C7H5IO2 (space group P21), at 3 GPa
functional: r2SCAN+rVV10+SOC
calculated electronic band gap: 1.98 eV

TiRuSb2O8 (space group Amm2), on the lattice of TiRuBi2O8
functional: PBEsol
calculated electronic band gap: 0.00 eV

AgSbS$_{2}$ (space group No. 62), +0.5% biaxial strain parallel to (010)
functional: PBEsol
calculated electronic band gap: 1.24 eV
measured: unstrained AgSbS2 (phase not stated): band gap 1.72 eV

Ag$_{2}$AlGaSe$_{4}$ (space group No. 82)
functional: HSE06@PBE
calculated electronic band gap: 1.78 eV

BaAl2O4 (space group P6322), +1.2% uniaxial strain along [0001]
functional: AK13
calculated electronic band gap: 6.83 eV
measured: unstrained BaAl2O4 (P63): band gap 5.8 eV (approximate)

PtPd$_{2}$Tl (space group No. 123)
functional: LDA
calculated electronic band gap: 0.00 eV

AcAuTeO$_{6}$ (space group No. 149), in the AcCuTeO$_{6}$ lattice
functional: mBEEF
remark: doubtful: a missing or small moment may come from starting with too little spin, or none
calculated electronic band gap: 0.00 eV

TlIF6 (space group R-3m)
functional: mBEEF
calculated electronic band gap: 3.91 eV

C$_{6}$H$_{5}$FN$_{2}$ (space group No. 2), 4.5 GPa
functional: r2SCANh
calculated electronic band gap: 4.14 eV

Sr$_{2}$RuSe$_{4}$ (space group No. 139)
functional: LDA
calculated electronic band gap: 0.00 eV

Fe$_{2}$Si (space group No. 164), treated as non-magnetic
functional: HSE06
remark: doubtful
calculated electronic band gap: 1.26 eV

Ti$_{2}$V$_{4}$MoWGe$_{4}$ (space group No. 8)
functional: HISS+SOC
calculated electronic band gap: 0.00 eV

HfNb2MoC4 (space group C2/m), +1.5% uniaxial strain along [001]
functional: M06-SX
calculated electronic band gap: 0.00 eV

Mn$_{3}$FeCo$_{2}$Ni$_{6}$ (space group No. 25), -1% biaxial strain parallel to (001)
functional: HISS
calculated electronic band gap: 0.00 eV

Ir$_{2}$CoPdSi$_{2}$ (space group No. 156), -2% biaxial strain parallel to (0001)
functional: SOGGA
calculated electronic band gap: 0.00 eV

H$_{4}$CdO$_{2}$F$_{2}$ (space group No. 12), in the H$_{4}$NiO$_{2}$F$_{2}$ lattice
functional: PBE0-1/3
calculated electronic band gap: 7.73 eV